* β-HgS (space group F-43m): PBEsol mass density 7.539 g/cm^3, mean nearest-neighbor separation 2.553 Å, cell parameter a 5.896 Å, average Hg-site bond length (4 nearest neighbors) 2.553 Å; vs experiment: density 7.73 g/cm³ (cubic, black, 293 K), a = 5.852 Å (β)
* TaWN2 (space group P-6): PET-OMat-S (machine-learned potential) atomic volume 11 A^3/atom
* HfZrO4 (space group P-4m2), +3% equibiaxial strain in (001): GW (G₀W₀@PBE) calculated minimum direct energy gap 5.259 eV
* Ag3Cu3Sn2 (space group Pm), uniaxially strained by -1% along [001]: PET-OMat-S (machine-learned potential) strain energy per atom 0.197 meV per atom, σ_uniaxial (tensile > 0) -0.401 GPa